Computed values

zb-ZnS(110), bare, etch step SOCl2(g) → Cl (on 1 Zn) + SOCl (on 1 S) (SOCl2 breaking its S-Cl bond), 1.22 nm² cell
functional: transition-state theory on rev-vdW-DF2//r2SCAN+rVV10
remark: not checked against measurements; the saddle may be that of another motion
log10 of the rate per empty site in s⁻¹ for gas-phase reactant at 1 Torr crossing the barrier at 250 °C: 4.2
log10 of the rate per empty site in s⁻¹ for gas-phase reactant at 1 Torr crossing the barrier at 600 °C: 3.1
log10 k (k in s⁻¹) at 25 °C, starting from the adsorbed state: 9.4
log10 k (k in s⁻¹) at 250 °C, starting from the adsorbed state: 10.9
log10 k (k in s⁻¹) at 600 °C, starting from the adsorbed state: 11.7

corundum (alumina), pair made of Zr replacing Al and Cl replacing O, charge +1, spin 1/2, about C1 symmetry, nucleus: O with 3 Al at 1.80 to 1.96 Å and 1 Zr at 2.02 Å, 2.02 Å from the atom with the most spin
functional: r2SCAN on HSE06 geometries
eQV_zz/h at the ¹⁷O nucleus: 2.24 MHz
spin-up minus spin-down electron count in the atom's Voronoi cell: 0.060 electrons

amorphous SiO<sub>2</sub> surface with a coverage of 4.1 OH/nm², etch step (*O)3SiF + HCl(g) + NH3(g) → (*O)2SiClF + *OH + NH3(g) (HCl breaking the Si-O back bond, with NH3 as the proton's relay), at the Si that starts bonded to F at 1.58, O at 1.60, O at 1.61 and O at 1.63 Å, whose 1.63 Å bond breaks, 1.45 nm² cell
functional: RPBE//r2SCAN+rVV10
remark: not checked against measurements; a proton is already shared or passed in the adsorbed state; one patch of a glass that a learned potential made; one site of one small amorphous model; the reference surface relaxed to a lower form; the surface is metastable, as it has a lower form
E<sub>coads</sub> (both molecules before reaction, negative when bound): -0.76 eV

polar orthorhombic hafnium oxide in Pca2<sub>1</sub>, No. 29, In replacing Hf, charge 0, spin 1/2, about C1 symmetry, nucleus: O with 1 In at 2.07 Å and 2 Hf at 2.08 to 2.14 Å, 2.91 Å from the atom with the most spin
functional: HSE06
remark: a lower, rearranged state exists; the electron may be partly the host's own
N<sub>p</sub>↑ − N<sub>p</sub>↓ in the atom's PAW sphere: 0.025 electrons

hydroxylated rutile SnO2(110), with 4.7 terminal OH and 4.7 bridging OH per nm², reaction O-H* + O-SnI3* → (O)2SnI2* + HI (later ligand exchange; following O-H* + SnI4 → O-SnI3* + HI; the grafted Sn is bonded to one O and one OH of the surface), 1.29 nm² cell
functional: HSE06-D3(BJ)//r2SCAN+rVV10
remark: not checked against measurements; sensitive to the slab's thickness
E<sub>rxn</sub> to fully separated products: 1.57 eV
ΔE(ads. products), pre-desorption reaction energy: 1.19 eV
desorption energy of the gaseous product: 0.39 eV

interstitial O in amorphous Ga2O3, at a site where it rests at charge 0 as a peroxide ion, with O bonded to Ga at 1.95 Å, Ga at 1.97 Å, and O bonded to Ga at 1.91 Å, Ga at 2.03 Å, Fermi level at the conduction band minimum, against ½O2
functional: r2SCAN
remark: a learned potential made the glass; not checked against measurements, and a related check on crystals missed; one site in one model; includes a lasting rearrangement of the glass
E^f (q = -2): -2.12 eV

uncovered (111) face of copper, N atom (bonded to 2 C and Si) of intact adsorbed SiMe(NMe2)3, coverage 1.14 per nm²
functional: r2SCAN ΔSCF on r2SCAN+rVV10 geometries
remark: not checked against measurements; the hole is probably overscreened in this small cell; a charge-transfer final state, so the main line may lie higher
core-level N 1s binding-energy shift (relative to N bonded to 2 C and Si in gaseous SiMe(NMe2)3, after adding the adsorbate-free surface's work function): 1.20 eV
final-state (screening) part of the N 1s shift (relative to N bonded to 2 C and Si in gaseous SiMe(NMe2)3, after adding the adsorbate-free surface's work function): -1.08 eV

short-circuited Pt(111)/wurtzite AlN(0001)/Pt(111) capacitor, 8 cation planes thick, fcc Pt strained to fit the film, single domain, with 1/3 O added for each outermost cation at its top interface
functional: RPBE on r2SCAN+rVV10 geometries
remark: not checked against measurements; an electrode reconstructed; an interface reacted
shift in the average of the top and bottom electron barriers on switching the polarization from down to up: -0.55 eV
up-polarity energy with respect to down polarity: 0.79 J/m2

Gd-doped antipolar orthorhombic Pbca HfO<sub>2</sub> with 6.25% Gd on the cation sites and 1.56% charge-compensating O vacancies on the O sites, clamped to the polar phase's (111) plane at -1% biaxial strain, in its own lowest orientation, one quasi-random Hf30Gd2O63 cell
functional: r2SCAN+rVV10
remark: not checked against measurements
smallest pseudocubic lattice constant: 5.020 Å
median of the three pseudocubic lattice parameters: 5.057 Å
longest pseudocubic lattice parameter: 5.211 Å

inverse spinel zinc orthostannate in P4<sub>1</sub>22, No. 91, interstitial B, with the pure elements as reservoirs
functional: r2SCAN with HSE06 band edges
remark: a lower state may be missing; not checked against measurements
formation energy ΔE<sub>f</sub> with the Fermi level at the center of the bandgap: -2.60 eV
equilibrium charge state for a mid-gap Fermi level: 3 e

dissociation of adsorbed Si<sub>2</sub>Cl<sub>6</sub> into adsorbed SiCl<sub>2</sub>SiCl<sub>3</sub> and Cl on CH<sub>2</sub>CHCH<sub>2</sub>-precovered Co/Si-terminated CoSi(100) (2.6 CH<sub>2</sub>CHCH<sub>2</sub>/nm²), 1.17 nm² cell
functional: r2SCAN+rVV10//rev-vdW-DF2
remark: the same calculation in rev-vdW-DF2 missed its lab check on clean surfaces' barriers; the slab's lower magnetic state isn't used
energy of the activated complex relative to the reactant in the gas phase: -1.28 eV
transition-state energy relative to that on the clean surface, both referenced to the gas phase: 0.37 eV

Mg at the Σ19 (116)[1-10] STGB in bcc Mo, one solute atom per 0.61 nm²
functional: r2SCAN
remark: this method missed its lab check
E<sub>seg</sub>,min (from a bulk Mo substitutional site, negative if bound): -0.99 eV

H<sub>3</sub>PO<sub>4</sub>-mediated hydrolytic Ge–Ge scission of Ge(OH)<sub>3</sub>-GeH<sub>3</sub>, a cluster model for germanium, in water, 3 further explicit waters, etchant at 1 mol/L, associative path
functional: ωB97M-V/C-PCM//B3LYP-D4
remark: this method missed its lab check; in ωB97M-V/SMD it lies below a neighboring minimum, so is no barrier from that side
Gibbs energy of activation for TS1 measured from the separated reactants (Ge-O formation and H transfer, 25 °C): 39.2 kJ mol⁻¹
Gibbs energy of the fourth transition state relative to the separated reactants (Ge-Ge breaks and H transfer, 25 °C): 162.2 kJ/mol
ΔG‡ of TS5 measured from the separated reactants (2 H transfers, 25 °C): 163.9 kJ mol⁻¹

gas-phase protolysis Rh(EtCp)(chd) + PH3 → Rh(PH2)(chd) + EtCpH, EtCpH: 1-ethylcyclopentadiene, chd: 1,3-cyclohexadiene
functional: ωB97X-D3(BJ)
d(Rh–P) of the new bond in the first product: 2.25 Å
Mayer bond order of the new Rh-P bond in the first product: 1.09
net atomic charge of Rh in the first product by Hirshfeld partitioning: 0.24 e
r(H–C) for the bond formed in the second product: 1.11 Å
second-product Mayer bond order for the newly created H–C bond: 0.92

diffusion of the pair of substitutional S and a vacancy on Ni sites along the (011) twin boundary in MnP-type NiSi
functional: r2SCAN
remark: not checked against measurements; a path might leave an antisite behind
[100] migration barrier: 2.44 eV
lowest activation energy for migration along the boundary minus that in the bulk: 0.28 eV
migration barrier in the easiest direction minus the bulk's, plus the segregation energy: -0.47 eV

OsAl in Pm-3m, Ir migration by the vacancy mechanism, on Os's site, paired with a vacancy of Os
functional: r2SCAN
remark: this method missed its lab check; an upper bound
E<sub>a</sub> for diffusion at constant c<sub>v</sub>: 2.88 eV

Al substituting for Si at the coincidence interface of Si-terminated CoSi2(111) with two sheets of graphene, one solute atom per 1.10 nm², matched at 3:7 surface cells, rotated by 10.9°, graphene strained by 0.1% and 0.1%
functional: r2SCAN+rVV10
remark: not checked against measurements; an idealized interface, with no sites tried inside the graphene
E<sub>seg</sub> at the most stable segregation site, relative to a substitutional site in bulk CoSi<sub>2</sub> (negative if bound): -0.04 eV

wurtzite GaN in P63mc, Li on Ga's site next to S on N's site, net spin 1 μB at charge 0 and 0 μB at charge -1
functional: DD-r2SCAN
ε(0/-1) − E<sub>v</sub>: 1.09 eV
E<sub>c</sub> − ε(0/-1): 2.60 eV

bare (10-10)-oriented β-Si<sub>3</sub>N<sub>4</sub> surface, C atom (bonded to 2 H, C and Zn; C-C 1.52 Å, C-Zn 2.07 Å) of intact adsorbed ZnEt2, coverage 0.76 per nm²
functional: r2SCAN ΔSCF on r2SCAN+rVV10 geometries
remark: its lab check passed, but had no case like this; at best metastable, as a reacted form is lower
C 1s core-level binding energy (CLBE, from the surface's pre-adsorption vacuum level, aligned to one measured peak): 289.41 eV

aluminum antimonide, Mn replacing Al, charge -1, 5 unpaired electrons
functional: r2SCAN
direction-independent on-site spring constant k of manganese: 6.5 eV/Å²

bare diamond(100), with symmetric dimers (2×1), C atom (bonded to H and 2 C, and to C of the surface) of intact adsorbed acetylacetone (enol), coverage 0.99 per nm²
functional: r2SCAN on r2SCAN+rVV10 geometries
remark: at best metastable, as a reacted form is lower
net Bader charge of the carbon atom in the ground state: 0.01 e
q<sub>Bader</sub>(C) with the core hole (hole charge included): -0.92 e
extra electrons in the adsorbate's Bader volumes with the core hole relative to the ground state (overestimate of charge transfer): 0.73

Si dangling-bond site backed by three N and substituted with As, near the interface of Si<sub>3</sub>N<sub>4</sub> on the polar orientations of Al<sub>0.25</sub>Ga<sub>0.75</sub>N, 1.0 Å into the amorphous Si3N4 from interface 2, the N face, (000-1), of Al0.25Ga0.75N against Si3N4
functional: HISS
remark: one site in one model; not checked against measurements
passivation reaction energy (negative if exothermic) exchanging atoms with grey As and Si (Fermi level at mid-gap of Al0.25Ga0.75N): 2.51 eV

p(2×2)-O on Ru(0001) at a quarter monolayer in hcp hollows, band of the skeletal bend at CH bonded to two C and Pt (mixed with the skeletal bend at C bonded to three C and Pt; the lower in wavenumber of 2 such; one mode per cell) at the reacting site after the step Pt(MeCp)Me3 → Pt(MeCp)Me2* + Me*, 1.0 nm² cell
functional: rev-vdW-DF2
remark: not checked against measurements; the product may have lower forms
IR intensity per cell with the field normal to the surface: 3.8 km/mol

amorphous In2O3, reaction In-O + H2 → In-H + H-O of one molecule with one In-O bond, at one 2.23 Å bond picked as typical, with the attacked In bonded to 6 O, and the leaving O to 4 In at angles of 101°, 103° and 114° to the bond, before the molecule comes
functional: r2SCAN+rVV10
remark: a learned potential made the glass
Bader charge on In at the site of attack: 1.95 e
leaving O Bader charge: -1.26 e

a Se vacancy with added Cl near the interface of amorphous HfO2 on monolayer WSe2, 1.6 Å into the monolayer WSe2 from interface 1
functional: HISS
remark: one site in one model; a metastable level in HSE06; its depth differs with its charge; the same calculation in HSE06 missed its lab check
ε(0/-1) − E<sub>VBM</sub> (monolayer WSe<sub>2</sub>): 0.99 eV

wurtzite GaN with 8.33% of the anions replaced by P, stress-free, Ga48P4N44 cell
functional: HSE06
remark: not checked against measurements
c-axis longitudinal speed of sound under open-circuit conditions: 8.00 km/s

amorphous In-Ga oxide (In:Ga = 1:2), O atom (bonded to 1 In and 2 Ga; 3.64 Å from the defect) at interstitial H (charge -1; as a hydroxyl; nearest metals Ga at 2.5 Å, Ga at 2.5 Å, Ga at 2.5 Å, Ga at 2.6 Å and In at 2.8 Å)
functional: r2SCAN
remark: such values missed their lab check; a learned potential made the glass; metals trap two of the electrons, and in HSE06 such forms are almost never as stable as charge +1; includes a lasting rearrangement of the glass
¹⁷O quadrupolar coupling constant C_Q: 4.26 MHz
asymmetry η<sub>Q</sub> of the quadrupole coupling tensor: 0.53

non-crystalline In–Ga–Zn oxide with [In]:[Ga]:[Zn] = 3:2:1, Ga atom (bonded to 5 O; 3.32 Å from the defect) at an O vacancy (charge +2; the missing O was bonded to 1 In, 1 Ga and 1 Zn; nearest metals Ga at 2.1 Å, Zn at 2.1 Å, In at 2.2 Å, Ga at 3.1 Å and Ga at 3.3 Å)
functional: LAK on r2SCAN geometries
remark: such values missed their lab check; a learned potential made the glass
⁷¹Ga quadrupolar coupling constant C_Q: -23.4 MHz

Hf adatom on Pt(100)
functional: RPBE
remark: the same calculation in r2SCAN+rVV10 missed its lab check on metal adatoms
atomic adsorption energy with respect to the isolated atom (negative means binding): -8.557 eV

rock-salt SrO with 1 Ba for Sr in 16 formula units, stress-free, space group Im-3m
functional: r2SCAN+rVV10
remark: not checked against measurements
average Sr–ligand bond length: 2.578 Å
minimum bond length around Sr: 2.507 Å
effective CN of Sr atoms: 6
largest strontium shift from the ideal position: 0.02 Å
average Ba–ligand bond length: 2.661 Å
minimum bond length around Ba: 2.661 Å

alpha-quartz germanium dioxide, pair made of Y replacing Ge and Si replacing Ge, charge -1, C1 symmetry, local vibrational mode: the highest of 7, mainly a stretch of O-Si
functional: RPBE at r2SCAN's lattice
remark: its lab check passed, but had no case like this; the structure may be metastable in r2SCAN
mode frequency (harmonic): 1021 cm^-1

gas-phase Ta(CH<sub>3</sub>)<sub>3</sub>Cl<sub>2</sub>···SiCl(CH<sub>3</sub>)<sub>3</sub> adduct formed prior to ligand exchange to Ta(CH<sub>3</sub>)<sub>2</sub>Cl<sub>3</sub> and Si(CH<sub>3</sub>)<sub>4</sub>, singlet
functional: ωB97X-D3(BJ)
scissile Ta–C bond distance: 2.15 Å
Ta-C MBO (bond broken on reaction): 1.11
scissile Si–Cl bond distance: 2.09 Å
Si-Cl MBO (bond broken on reaction): 1.00
r_Ta–Cl (bond formed during the reaction): 3.48 Å
MBO of the Ta–Cl bond that forms in the reaction: 0.11